Within r²SCAN, an O atom (bonded to 3 In and 1 Zn; 2.90 Å from the defect) at an O vacancy holding one H (charge +1; as H on metal; the missing O was bonded to 1 In, 1 Ga and 2 Zn; nearest metals Zn at 1.8 Å, Zn at 2.1 Å, In at 2.5 Å, Ga at 2.9 Å and Zn at 3.4 Å) in amorphous indium gallium zinc oxide with an atomic ratio of In:Ga:Zn = 4:2:3 (remark: such values missed their lab check; a learned potential made the glass) is found to have a ¹⁷O QCC (C_Q) of 3.16 MHz and an asymmetry parameter η of the electric field gradient tensor of 0.59.

Within LAK on r2SCAN geometries, an O atom (bonded to 3 In and 1 Ga; 3.00 Å from the defect) at an O vacancy (charge 0; the missing O was bonded to 2 In and 2 Ga; nearest metals Ga at 1.5 Å, Ga at 1.7 Å, In at 2.3 Å, In at 2.4 Å and Ga at 3.4 Å) in amorphous In-Ga-Zn oxide (In:Ga:Zn = 4:1:1) (remark: such values missed their lab check; a learned potential made the glass; the structure isn't a minimum in HSE06) is found to have a ¹⁷O QCC (C_Q) of 1.99 MHz.

An O atom (neighbours Zn at 1.96 Å (which has 4 O), In at 2.05 Å (5 O), Zn at 2.09 Å (5 O), Zn at 2.27 Å (4 O); 2.55 Å from the defect) at interstitial H (charge -1; as H on metal; nearest metals Zn at 1.6 Å, Zn at 1.7 Å, Ga at 2.3 Å, Zn at 2.8 Å and In at 3.1 Å) in amorphous indium gallium zinc oxide with an atomic ratio of In:Ga:Zn = 1:3:6 was studied in HSE06 on r2SCAN geometries (remark: such values missed their lab check; a learned potential made the glass; usually not the lowest form at this charge), where its ¹⁷O QCC (C_Q) equals -3.74 MHz and its asymmetry parameter η of the electric field gradient tensor equals 0.50.

An O atom (bonded to 1 In, 1 Ga and 2 Zn; 2.77 Å from the defect) at an O vacancy (charge 0; the missing O was bonded to 1 In and 3 Zn; nearest metals In at 1.6 Å, Zn at 1.8 Å, Zn at 2.3 Å, Zn at 2.4 Å and Ga at 3.6 Å) in amorphous indium gallium zinc oxide with an atomic ratio of In:Ga:Zn = 1:1:2 was studied in HSE06 on r2SCAN geometries (remark: such values missed their lab check; a learned potential made the glass), where its ¹⁷O QCC (C_Q) equals 3.73 MHz.

Within HSE06 on r2SCAN geometries, an O atom (bonded to 1 Ga and 2 Zn; 3.02 Å from the defect) at an O vacancy holding one H (charge +1; as H on metal; the missing O was bonded to 3 Ga; nearest metals Ga at 1.6 Å, Ga at 2.1 Å, Ga at 2.7 Å, Ga at 2.8 Å and In at 3.3 Å) in amorphous InGaZnO4 (cooled at 3 K/ps) (remark: such values missed their lab check; a learned potential made the glass; includes a lasting rearrangement of the glass) is found to have a ¹⁷O QCC (C_Q) of 3.31 MHz.

Within r²SCAN, an O atom (neighbours Ga at 1.85 Å (which has 4 O), In at 2.14 Å (4 O), Zn at 2.14 Å (4 O), Zn at 2.16 Å (5 O); 2.4 Å from the defect) at an O vacancy (charge +2; the missing O was bonded to 1 In, 1 Ga and 2 Zn; nearest metals In at 2.4 Å, Zn at 2.5 Å, Zn at 2.8 Å, Ga at 3.0 Å and Ga at 3.3 Å) in amorphous indium gallium zinc oxide with an atomic ratio of In:Ga:Zn = 1:3:2 (remark: such values missed their lab check; a learned potential made the glass) is found to have a ¹⁷O QCC (C_Q) of 2.93 MHz and an asymmetry parameter η of the electric field gradient tensor of 0.46.

An O atom (bonded to 4 In; 3.34 Å from the defect) at interstitial H (charge -1; as H on metal; nearest metals Zn at 1.6 Å, In at 2.1 Å, Ga at 2.7 Å, In at 2.8 Å and In at 3.3 Å) in amorphous indium gallium zinc oxide with an atomic ratio of In:Ga:Zn = 2:2:1 was studied in HSE06 on r2SCAN geometries (remark: such values missed their lab check; a learned potential made the glass; usually not the lowest form at this charge; includes a lasting rearrangement of the glass), where its ¹⁷O QCC (C_Q) equals -2.75 MHz.

An O atom (bonded to 3 Ga; 2.82 Å from the defect) at interstitial H (charge +1; as a hydroxyl; nearest metals Ga at 2.5 Å, Ga at 2.5 Å, Ga at 2.7 Å, Ga at 3.3 Å and Ga at 3.5 Å) in amorphous In-Ga-O with In:Ga = 1:2 was studied in r²SCAN (remark: such values missed their lab check; a learned potential made the glass), where its ¹⁷O QCC (C_Q) equals 4.07 MHz and its asymmetry parameter η of the electric field gradient tensor equals 0.39.

Within r²SCAN, an O atom (bonded to 3 In and 1 Ga at 1.92 to 2.42 Å) (the lower in coupling of 2 such) in amorphous In-Ga-O with In:Ga = 3:1 (quenched structure 3, no defects) (remark: such values missed their lab check; a learned potential made the glass) is found to have a ¹⁷O QCC (C_Q) of -2.51 MHz and an asymmetry parameter η of the electric field gradient tensor of 0.82.

Within r²SCAN, an O atom (bonded to 2 In and 2 Zn at 1.88 to 2.26 Å) in amorphous indium gallium zinc oxide with an atomic ratio of In:Ga:Zn = 3:1:1 (quenched structure 3, no defects) (remark: such values missed their lab check; a learned potential made the glass) is found to have a ¹⁷O QCC (C_Q) of 2.35 MHz and an asymmetry parameter η of the electric field gradient tensor of 0.24.

An O atom (bonded to 2 In and 1 Ga; 2.11 Å from the defect) at interstitial H (charge -1; as a hydroxyl; nearest metals Zn at 2.4 Å, Ga at 2.9 Å, In at 2.9 Å, In at 2.9 Å and In at 3.0 Å) in amorphous indium gallium zinc oxide with an atomic ratio of In:Ga:Zn = 2:1:1 was studied in HSE06 on r2SCAN geometries (remark: such values missed their lab check; a learned potential made the glass; it may ionize in a larger cell; metals trap two of the electrons, and in HSE06 such forms are almost never as stable as charge +1), where its ¹⁷O QCC (C_Q) equals 4.63 MHz.

An O atom (bonded to 3 In and 1 Zn; 3.16 Å from the defect) at an O vacancy (charge +2; the missing O was bonded to 1 In and 2 Zn; nearest metals Zn at 2.2 Å, Zn at 2.3 Å, In at 2.4 Å, Zn at 3.1 Å and In at 3.1 Å) in amorphous indium gallium zinc oxide with an atomic ratio of In:Ga:Zn = 2:1:3 was studied in HSE06 on r2SCAN geometries (remark: such values missed their lab check; a learned potential made the glass), where its ¹⁷O QCC (C_Q) equals 4.88 MHz.